DFT results

Compound	Symmetry	System	Method	Result
rhombohedral C₅Ta₂Ti₂V	R3̄m	-0.75% biaxial strain in the (0001) plane	r2SCAN	cell parameter a 3.059 angstrom; c-axis lattice parameter 37.72 angstrom; ρ 9.264 g/cm³; avg. NN distance r_NN 2.160 angstrom; minimum distance from C to its nearest neighbors 2.117 angstrom; distance from C to its farthest first-shell neighbor 2.201 angstrom
monoclinic Al₂In₂OS₅	C2	-	PBE	calculated minimum direct band gap 0.818 eV